[PBEsol+DMFT] TaNb3B4 (Cm): largest lasting moment of a d shell in the paramagnet = 0.075 μB, largest instantaneous moment of a d shell = 1.681 μB, mass enhancement of the quasiparticles = 1.052
[PBEsol+DMFT] molybdenum triboride (MoB3) (R-3m), +1.6% biaxial strain in the (0001) plane: largest lasting moment of a d shell in the paramagnet = 0.060 μB, largest instantaneous moment of a d shell = 1.716 μB, mass enhancement of the quasiparticles = 1.045
[PBEsol+DMFT] BaNi3Li2 (P6/mmm): largest lasting moment of a d shell in the paramagnet = 0.097 μB, largest instantaneous moment of a d shell = 0.920 μB, mass enhancement of the quasiparticles = 1.451
[PBEsol+DMFT] RuSn2 (I4/mcm): largest lasting moment of a d shell in the paramagnet = 0.119 μB, largest instantaneous moment of a d shell = 1.457 μB, mass enhancement of the quasiparticles = 1.134
[PBEsol+DMFT] Ta4Cr (I4/m): largest lasting moment of a d shell in the paramagnet = 0.200 μB, largest instantaneous moment of a d shell = 1.868 μB, mass enhancement of the quasiparticles = 1.054
[PBEsol+DMFT] TiAg2 (P4/nmm): largest lasting moment of a d shell in the paramagnet = 0.114 μB, largest instantaneous moment of a d shell = 1.675 μB, mass enhancement of the quasiparticles = 1.137
[PBEsol+DMFT] ScTi2Si2 (P4/mbm): largest lasting moment of a d shell in the paramagnet = 0.193 μB, largest instantaneous moment of a d shell = 1.656 μB, mass enhancement of the quasiparticles = 1.134
[PBEsol+DMFT] Ta3Ti2CN4 (P-6m2): largest lasting moment of a d shell in the paramagnet = 0.189 μB, largest instantaneous moment of a d shell = 1.468 μB, mass enhancement of the quasiparticles = 1.191